DFT results

With DFT-r2SCAN, we obtain for Ba2IrSi5 [Amm2] a density ρ of 5.84 g/cm^3, a decomposition energy ΔEd (compound minus competing phases) of 75 meV atom⁻¹, a cohesive energy of 4.80 eV atom⁻¹ and a N(EF) of 0.37 per eV per atom.
Calculations on AsCoO4 [P312] with r2SCAN+U yield a density ρ of 5.63 g/cm^3, a decomposition energy ΔEd (compound minus competing phases) of 59 meV atom⁻¹ and a N(EF) of 0.08 per eV per atom.
Calculations on F6MnZr [P63/mmc] with r2SCAN+U yield a density ρ of 3.09 g/cm^3 and a decomposition energy ΔEd (compound minus competing phases) of 49 meV atom⁻¹. As measured, F6MnZr (cubic, ordered ReO3 type, Fm-3m) has a density of 3.177 g/cm³ (X-ray density).
With vdW-DF-cx, we obtain for NbSe2 [P63/mmc] a density ρ of 6.62 g/cm^3, a decomposition energy ΔEd (compound minus competing phases) of -29 meV atom⁻¹ and a N(EF) of 0.91 per eV per atom. Experiment gives it a density of 6.3 g/cm³.
With DFT-r2SCAN, we obtain for F6InTi [Imma] a density ρ of 2.90 g/cm^3, a decomposition energy ΔEd (compound minus competing phases) of 34 meV atom⁻¹ and a cohesive energy of 4.74 eV atom⁻¹.
With DFT-r2SCAN, we obtain for AlCuMn2Si3 [I4mm] a density ρ of 5.85 g/cm^3, a cohesive energy of 4.19 eV atom⁻¹ and a N(EF) of 0.077 per eV per atom.
With DFT-r2SCAN, we obtain for Hf5Ir2Ni8Pt5 [P4/mmm] a density ρ of 15.90 g/cm^3, a decomposition energy ΔEd (compound minus competing phases) of -12 meV atom⁻¹, a cohesive energy of 6.36 eV atom⁻¹ and a N(EF) of 0.31 per eV per atom.
Calculations on WOs2Rh2 [Cmcm] with DFT-r2SCAN yield a density ρ of 18.08 g/cm^3, a cohesive energy of 7.12 eV atom⁻¹ and a N(EF) of 0.57 per eV per atom.
Calculations on Br2Ni2S [P63/mmc] with r2SCAN+rVV10 yield a density ρ of 5.33 g/cm^3 and a cohesive energy of 3.78 eV atom⁻¹.
With DFT-r2SCAN, we obtain for BaThO3 [Pnma] a density ρ of 7.58 g/cm^3, a decomposition energy ΔEd (compound minus competing phases) of 10 meV atom⁻¹ and a cohesive energy of 6.93 eV atom⁻¹. When BaThO3 (perovskite type) is measured, the density is 7.68 g/cm³ (X-ray cell volume).
Calculations on AlCo5Fe2 [I4/mmm] with DFT-r2SCAN yield a density ρ of 7.90 g/cm^3, a cohesive energy of 4.80 eV atom⁻¹ and a N(EF) of 0.495 per eV per atom.
Calculations on LiFe3O5 [Cc] with DFT-PBE yield a density ρ of 3.66 g/cm^3, a decomposition energy ΔEd (compound minus competing phases) of 31 meV atom⁻¹ and a cohesive energy of 4.98 eV atom⁻¹.
With DFT-r2SCAN, we obtain for Co3MgNiSc [R3m] a density ρ of 6.31 g/cm^3, a cohesive energy of 4.30 eV atom⁻¹ and a N(EF) of 0.775 per eV per atom.
Calculations on titanite-type CaO5Si2 with DFT-PBE yield a density ρ of 3.53 g/cm^3, a decomposition energy ΔEd (compound minus competing phases) of 96 meV atom⁻¹ and a cohesive energy of 6.16 eV atom⁻¹.
Calculations on rock-salt NdSb with DFT-r2SCAN yield a density ρ of 6.73 g/cm^3, a decomposition energy ΔEd (compound minus competing phases) of -279 meV atom⁻¹ and a N(EF) of 0.11 per eV per atom.
Calculations on PbSe [C2/m] with DFT-PBE yield a density ρ of 7.26 g/cm^3, a decomposition energy ΔEd (compound minus competing phases) of 97 meV atom⁻¹ and a cohesive energy of 3.25 eV atom⁻¹. Experimentally, PbSe (Fm-3m) has a cohesive energy of 523 kJ/mol (heats of formation). Experimentally, PbSe (clausthalite, Fm-3m) has a density of 8.1 g/cm³ (288 K).
Calculations on O3Pr2 [R-3c] with DFT-r2SCAN yield a density ρ of 6.38 g/cm^3. Experiment gives O3Pr2 (hexagonal, P-3m1) a density of 7.07 g/cm³.
Calculations on LuMg [Fd-3m] with DFT-r2SCAN yield a density ρ of 6.38 g/cm^3, a cohesive energy of 2.93 eV atom⁻¹ and a N(EF) of 0.722 per eV per atom.
Calculations on AcCsO7Ru2 [P4/mmm] with DFT-r2SCAN yield a density ρ of 6.77 g/cm^3, a decomposition energy ΔEd (compound minus competing phases) of 32 meV atom⁻¹ and a cohesive energy of 5.20 eV atom⁻¹.
With DFT-r2SCAN, we obtain for CKN [Imm2] a density ρ of 1.59 g/cm^3, a decomposition energy ΔEd (compound minus competing phases) of 123 meV atom⁻¹ and a cohesive energy of 4.79 eV atom⁻¹. Experiment gives CKN (Fm-3m) a density of 1520 kg/m³ (289 K).
With DFT-r2SCAN, we obtain for CdFe6Ge6 [P6/mmm] a density ρ of 7.97 g/cm^3, a cohesive energy of 3.97 eV atom⁻¹ and a N(EF) of 0.287 per eV per atom.
Calculations on CsLiWO4 [I-4] with DFT-PBE yield a density ρ of 4.27 g/cm^3 and a cohesive energy of 5.61 eV atom⁻¹.
With r2SCAN+rVV10, we obtain for LiCdI3 [P3m1] a density ρ of 4.84 g/cm^3, a decomposition energy ΔEd (compound minus competing phases) of 46 meV atom⁻¹ and a cohesive energy of 2.39 eV atom⁻¹.
Calculations on Nb2O6Sr [P63/mcm] with DFT-r2SCAN yield a density ρ of 4.71 g/cm^3, a decomposition energy ΔEd (compound minus competing phases) of 39 meV atom⁻¹ and a cohesive energy of 6.62 eV atom⁻¹. Experimentally, Nb2O6Sr (monoclinic, P21/c) has a density of 5.11 g/cm³ (298 K).